| compound | case | theory | remark | result |
|---|---|---|---|---|
| a-InGaZnO₄ | one He atom, one amorphous cell, at its Ga3Zn1O4 ring bottleneck, nearest atom 1.67 Å from the center in the gas-free matrix, minimum penetrant–matrix distance He–O 2.05 Å | r2SCAN+rVV10 | a learned potential made the glass | hop distance over the barrier 3.9 Å; largest shift in position of a glass atom from before to after the hop 0.6 Å; ETS − E(shallower site) for that single hop at coarser settings 0.59 eV; diffusion barrier of that individual hop from its more stable site, with coarser settings 0.73 eV |
| amorphous SiO2 with 4.1 OH per nm² | reaction W(CO)6 → W(CO)5* + CO at a full inhibitor layer of (dimethylamino)trimethylsilane (bound by SiMe3(NMe2) + H* → SiC3H9* + C2H7N; 2.8 per nm²), 1.45 nm² cell, gas at 10 Pa | transition-state theory on ωB97M-V//r2SCAN+rVV10 | not checked against measurements; an unconfirmed saddle; one patch of a glass that a learned potential made; the slab has a lower form; with estimated vibrations | log10(r_net / s⁻¹) per site at 150 °C, competing reactions neglected -17.0; log10(r_net / s⁻¹) per site at 250 °C, competing reactions neglected -13.9; log10(r_net / s⁻¹) per site at 350 °C, competing reactions neglected -11.8 |